Q: What does PET-OMat-S+D3(BJ) (machine-learned potential) give for a two-dimensional (2D) nanosheet of BiSbSe<sub>3</sub> (space group No. 160) (1 monolayer)?
A: The cleavage energy E<sub>cl</sub> is 0.37 J m⁻².

Q: What does DFT-PBEsol give for AgBi<sub>2</sub>S<sub>3</sub>Br (space group No. 11)?
A: The E<sub>f</sub> is -0.43 eV atom⁻¹.

Task: estimate the DFT-r2SCAN result for a SiGe<sub>2</sub>N<sub>4</sub>(010) slab (space group No. 11) (4.5 Å thick layer).
Answer: CBM depth below vacuum 5.37 eV

Task: estimate the r²SCAN+rVV10 result for the v<sub>S</sub><sup>0</sup> defect (site 1 of 8) in NbWMo<sub>2</sub>S<sub>8</sub> (space group No. 1) (24-atom simulation cell).
Answer: N(E) within ~0.4 eV of E<sub>F</sub> 0.270 states/eV per atom

Q: What does DFT-HSE06 give for PtPdSe<sub>4</sub> (space group No. 14)?
A: The calculated E<sub>g</sub> (direct) is 1.350 eV.

Task: estimate the DFT (LDA) result for HfZrGe2O8 (space group I-4m2).
Answer: electron band mass 0.53 m0

Task: estimate the PBE+D3(BJ) result for a two-dimensional (2D) nanosheet of ordered Sn<sub>0.5</sub>Ge<sub>0.5</sub>S<sub>2</sub> (space group No. 88) (number of layers: 2) (remark: doubtful).
Answer: reciprocal of the direction-averaged inverse hole effective mass 0.780 m0

Q: What does HSE06@PBE give for orthorhombic CaCl2 (space group Pnnm)?
A: The calculated E<sub>g</sub> (direct) is 7.140 eV.
Measurements on CaCl2 (Pnnm) find a band gap of 10.5 eV (single crystal, XPS and quantum yield).

Task: estimate the DFT-PBEsol result for a film with its surfaces parallel to the (11-20) planes of K<sub>2</sub>PtC<sub>2</sub> (~10 Å thick, indexed on the ordered crystal's axes, outermost K replaced by Na).
Answer: E<sub>vac</sub> − E<sub>VBM</sub> 3.27 eV

Q: What does SCAN give for a sheet of Ga2SeS (space group P3m1) (2 layers) (remark: doubtful)?
A: The E<sub>vac</sub> − E<sub>VBM</sub> is 6.18 eV.

Task: estimate the MS2 result for a two-dimensional (2D) nanosheet of 2H-WSSe (1 monolayer) (remark: doubtful: it includes the strain energy of another functional's geometry).
Answer: E<sub>f</sub> -0.70 eV atom⁻¹

Q: What does PBE+D3(BJ) give for the Ga<sub>i</sub><sup>0</sup> defect in ordered Ga<sub>0.75</sub>Al<sub>0.25</sub>P (space group No. 25) (32-atom host supercell, chemical potentials taken from the elemental phases) (remark: doubtful: it includes the strain energy of another functional's geometry)?
A: The formation energy is 3.71 eV.

Q: What does DFT (LDA) give for a sheet of BiVS2Se2 (space group Pm) (1 layer) (remark: doubtful)?
A: The N(E) within ~0.2 eV of E<sub>F</sub> is 0.302 states/eV per atom.

Q: What does DFT-PBE give for Y<sub>2</sub>Sc<sub>4</sub>AlInN<sub>8</sub> (space group No. 2)?
A: The E<sub>f</sub> is -1.39 eV atom⁻¹.

Q: What does PET-MAD-S 1.6 (machine-learned potential) give for Ga<sub>6</sub>Sb<sub>4</sub>AsP (space group No. 8)?
A: The bulk modulus is 55 GPa.

Task: estimate the DFT-r2SCAN result for the (11-20) surface of In2PSb (space group P3m1) (4.4 Å film).
Answer: CBM depth below vacuum 3.58 eV